DFT results

orthorhombic NbWV2S8 (Pmm2, no. 25), neutral Nb self-interstitial (Nb_i), supercell of 24 atoms by r²SCAN+D3(BJ) (remark: doubtful) => electronic density of states near the Fermi level (within about 0.4 eV) 0.282 states/eV per atom, spin polarisation in the vicinity of the Fermi level -6.85 %, total spin magnetic moment of the cell 0.371 μB, highest spin magnetic moment among all atomic sites 0.791 μB
CdHgZn2Te4 (Pmm2), Mg substituting for Zn, 1 in 8 by DFT-HSE06 (remark: doubtful: it includes the strain energy of another functional's geometry) => substitution energy E_sub -0.9 eV
tetragonal NpOSe(100) surface (P4/nmm, no. 129), 7.6-Å-thick slab by DFT-PBEsol => net spin moment 1.0 μ_B/atom
MnPtS4 (P2/m) by DFT-HSE06 => net spin moment 0.5 μ_B/atom
orthorhombic TiMo(100) surface (Pmmn, no. 59), 4.4-Å-thick slab by EAM (force field) => E_surf 1.7 J m-2
Zr2VTe6 (C2/m) by r²SCAN+D3(BJ) (remark: doubtful: it includes the strain energy of another functional's geometry) => enthalpy of formation -0.8 eV per atom
tetragonal VNiGa (I4mm, no. 107), neutral antisite vanadium on the Ni sublattice, supercell size: 27 atoms, reference: pure elements by DFT-r2SCAN (remark: doubtful) => energy of formation 0.8 eV
monoclinic BaSrGa2F10 (C2, no. 5) by DFT (LDA) (remark: doubtful: it includes the strain energy of another functional's geometry) => enthalpy of formation -3.5 eV per atom
monoclinic TiSi2 (C2/c, no. 15) by DFT-PBEsol => electronic density of states near the Fermi level (within about 0.4 eV) 0.283 states/eV per atom
tetragonal Ta3In(110) surface (P4/mmm, no. 123), 9.6-Å-thick slab by DFT-HSE06 (remark: doubtful: it includes the strain energy of another functional's geometry) => E_surf 2.1 J m-2
Rb2Si2Se5 (C2/c) by GW (G0W0 from PBEsol) => calculated widest gap in the density of states around EF 3.834 eV, calculated occupied-unoccupied gap 3.834 eV
rhombohedral Ru3Sn2S2 (R-3m, no. 166), neutral interstitial H (H_i), supercell of 28 atoms by DFT-r2SCAN => max. displacement of host atoms 0.242 Å